DFT results

We ran HSE06 hybrid DFT on a silver atom occupying a molybdenum lattice site in α-MoO<sub>3</sub> [Pnma] (12.5% Ag) (remark: doubtful) and found that its calculated widest gap near the Fermi level is 1.062 eV. In experiments on undoped MoO3 (Pnma), the band gap is 2.9 eV (crystalline).

When a germanium atom occupying an oxygen lattice site (2-fold site) in palmierite-type Ba<sub>3</sub>Nb<sub>2</sub>O<sub>8</sub> (1 in 32) is calculated with HSE06 hybrid DFT, the calculated widest gap near the Fermi level is 1.969 eV, the calculated gap between filled and empty levels is 1.969 eV, the net spin moment of the cell is 2 μB and the largest spin moment on one atom is 0.632 μB.

We ran HSE06 hybrid DFT on Co substituting for Mg in MgC2 [P42/mnm] (1 in 16) and found that its calculated widest gap near the Fermi level is 3.498 eV, its calculated gap between filled and empty levels is 3.498 eV, its net spin moment of the cell is 1 μB and its largest spin moment on one atom is 1.014 μB.

We ran DD-r2SCANH on a rubidium atom occupying a cesium lattice site in AuCsH<sub>3</sub> [I4/mmm] (1 in 6) and found that its calculated widest gap near the Fermi level is 4.419 eV and its calculated gap between filled and empty levels is 4.419 eV.

When a sulfur atom occupying a phosphorus lattice site in AsGa<sub>4</sub>NP<sub>2</sub> [P-4m2] (1 in 8) is calculated with r2SCAN meta-GGA, the calculated widest gap near the Fermi level is 0.589 eV and the calculated gap between filled and empty levels is 0.000 eV.

We ran r2SCAN+rVV10 on Hg substituting for Ag (site 2 of 2) in BaAg2SnS3Se [P1] (1 in 8) and found that its calculated widest gap near the Fermi level is 0.671 eV and its calculated gap between filled and empty levels is 0.000 eV.

When an yttrium atom occupying a zirconium lattice site in ordered MgHf<sub>0.5</sub>Zr<sub>0.5</sub>N<sub>2</sub> [P2/m] (1 in 4) is calculated with r2SCAN+SOC, the calculated widest gap near the Fermi level is 1.613 eV and the calculated gap between filled and empty levels is 0.000 eV.

When Be substituting for B in K2LiBO3 [C2] (1 in 4) is calculated with HSE06 hybrid DFT, the calculated widest gap near the Fermi level is 3.140 eV, the calculated gap between filled and empty levels is 2.140 eV, the net spin moment of the cell is 1 μB and the largest spin moment on one atom is 0.490 μB.

We ran optB88-vdW on a magnesium atom occupying a calcium lattice site in CaO<sub>4</sub>W [C2/c] (1 in 4) and found that its calculated widest gap near the Fermi level is 3.840 eV and its calculated gap between filled and empty levels is 3.840 eV.

We ran DFT (PBEsol) on a neutral missing oxygen atom (2-fold site) in AlNiO<sub>4</sub>Sc [Imma] (28-atom cell) (remark: not the ground state; doubtful) and found that its calculated widest gap near the Fermi level is 0.445 eV.

We ran HSE06 hybrid DFT on ordered Mg<sub>0.5</sub>Cd<sub>0.25</sub>Zn<sub>0.25</sub>O [Pm] and found that its calculated widest gap near the Fermi level is 2.765 eV and its calculated gap between filled and empty levels is 2.765 eV.

We ran RS-DDH on an arsenic atom occupying a selenium lattice site (site 2 of 2) in Cd<sub>3</sub>SSe<sub>2</sub> [P31m] (1 in 12) and found that its calculated widest gap near the Fermi level is 0.979 eV.